Computed values

* NaCl-type MgO with 2 Be substituted for Mg per 16 formula units, one quasi-random cell, (001) film clamped to the lattice of VN, space group P1, pseudocubic axes a ≤ b: LDA (remark: the same calculation in r2SCAN+rVV10 missed its lab check; r2SCAN+rVV10 missed a lab check of how strain shifts anatase's soft mode) soft-mode fraction of the ionic dielectric tensor component ε_ion,aa 0.08, relative weight of the soft mode in the phonon part of the permittivity (E ∥ c) 0.10